With DFT-PBEsol, we obtain for a 2D slab of HfZrSe₄ (-1.2% in-plane uniaxial strain perpendicular to the shortest lattice vector) an in-plane strain perpendicular to the loading direction of 0.252 %.
Calculations on a 2D slab of VSnS₂Se₂ (+1.5% in-plane uniaxial strain perpendicular to the shortest lattice vector) with DFT-PBE yield an in-plane strain perpendicular to the loading direction of -0.328 %.
Calculations on a sheet of ZrSnS2Se2 (+1% uniaxial strain along a shortest lattice vector) with DFT-PBEsol yield an in-plane strain perpendicular to the loading direction of -0.266 %.
With DFT-PBEsol, we obtain for a 2D slab of W₂MoS₅Se (uniaxially strained by +1% along a shortest lattice vector) an in-plane strain perpendicular to the loading direction of -0.200 %.
Calculations on a 2D slab of BiInSe₃ (+1.2% in-plane uniaxial strain perpendicular to the shortest lattice vector) with DFT-PBE yield an in-plane strain perpendicular to the loading direction of -0.425 %.
With DFT-PBEsol, we obtain for a 2D slab of HfNbSeSTe₂ (+1.2% in-plane uniaxial strain perpendicular to the shortest lattice vector) an in-plane strain perpendicular to the loading direction of -0.371 %.
With DFT-PBEsol, we obtain for a 2D slab of WMoTe₄ (-0.75% in-plane uniaxial strain perpendicular to the shortest lattice vector) an in-plane strain perpendicular to the loading direction of 0.133 %.
Calculations on a 2D slab of TiPtSe₂Te₂ (uniaxially strained by +2% along a shortest lattice vector) with DFT-r2SCAN yield an in-plane strain perpendicular to the loading direction of -0.362 %.